Calculated properties

SevenNet-l3i5 (machine-learned potential) gives Sc2InGaSe6 in R3 a formation energy of -1.02 eV/atom.
HSE06@PBE gives LaLu2NbO7 in Cmcm a calculated Eg^dir of 5.036 eV.
PBE+D3 predicts that a 2D form of ordered GaSe0.5S0.5 (remark: doubtful) has an ionization potential of 6.12 eV.
DFT (PBEsol) gives ordered Ga0.5Al0.5P in R3m (using the GaAlAs2 cell parameters) a Debye temperature from elastic constants of 453.2 K.